{"compound": "Ca-substituted wurtzite GaN, 18.8% on cation sites, with 6.25% of N sites vacant to compensate", "system": "stress-free, one quasi-random Ga39Ca9N45 cell", "method": "r2SCAN+rVV10", "remark": "not checked against measurements", "static permittivity perpendicular to c (at fixed strain)": 11.19, "static permittivity along c (at fixed strain)": 12.45}
{"compound": "calcium- and silicon-codoped wurtzite GaN, with 16.7% and 16.7% of cation sites occupied, respectively", "system": "(0001) film at 0% biaxial strain, one quasi-random Ga32Ca8Si8N48 cell", "method": "DFT (r2SCAN)", "remark": "not checked against measurements", "static permittivity perpendicular to c (at fixed strain)": 10.79, "static permittivity along c (at fixed strain)": 12.22}
{"compound": "wurtzite ZnO containing 8.33 at.% cobalt relative to total cations", "system": "stress-free, one quasi-random Zn44Co4O48 cell", "method": "hybrid DFT (HSE06)", "remark": "not checked against measurements", "static permittivity perpendicular to c (at fixed strain)": 8.09, "static permittivity along c (at fixed strain)": 8.99}
{"compound": "wurtzite GaN with 2.08% of the anions replaced by P", "system": "stress-free, Ga48PN47 cell", "method": "r2SCAN+rVV10", "remark": "not checked against measurements", "static permittivity perpendicular to c (at fixed strain)": 9.71, "static permittivity along c (at fixed strain)": 10.73}
{"compound": "wurtzite GaN with Zn on 25% of the cation sites and Sn on 25% of the cation sites", "system": "stress-free, one quasi-random Ga24Zn12Sn12N48 cell", "method": "hybrid DFT (HSE06)", "remark": "not checked against measurements", "static permittivity perpendicular to c (at fixed strain)": 10.85, "static permittivity along c (at fixed strain)": 12.02}
{"compound": "wurtzite ZnO with Cd on 25% of the cation sites", "system": "(0001) film at -3% biaxial strain, one quasi-random Zn36Cd12O48 cell", "method": "DFT (r2SCAN)", "remark": "not checked against measurements", "static permittivity perpendicular to c (at fixed strain)": 9.46, "static permittivity along c (at fixed strain)": 10.10}
{"compound": "wurtzite Zn0.67Mg0.33O containing 16.7 at.% strontium relative to total cations", "system": "stress-free, one quasi-random Zn24Mg16Sr8O48 cell", "method": "DFT (PBEsol)", "remark": "not checked against measurements", "static permittivity perpendicular to c (at fixed strain)": 8.65, "static permittivity along c (at fixed strain)": 9.69}
{"compound": "wurtzite Zn0.67Mg0.33O with Si on 4.17% of the cation sites and compensating vacancies on 4.17% of the cation sites", "system": "stress-free, one quasi-random Zn28Mg16Si2O48 cell", "method": "hybrid DFT (HSE06)", "remark": "not checked against measurements", "static permittivity perpendicular to c (at fixed strain)": 7.29, "static permittivity along c (at fixed strain)": 8.45}
{"compound": "wurtzite Zn0.67Mg0.33O with S on 8.33% of the anion sites", "system": "stress-free, one quasi-random Zn32Mg16O44S4 cell", "method": "hybrid DFT (HSE06)", "remark": "not checked against measurements", "static permittivity perpendicular to c (at fixed strain)": 7.38, "static permittivity along c (at fixed strain)": 8.49}
{"compound": "wurtzite ZnO with Cd on 8.33% of the cation sites", "system": "(0001) film at -1% biaxial strain, one quasi-random Zn44Cd4O48 cell", "method": "DFT (PBEsol)", "remark": "not checked against measurements; the gap is narrow, which makes responses unsure", "static permittivity perpendicular to c (at fixed strain)": 10.44, "static permittivity along c (at fixed strain)": 11.20}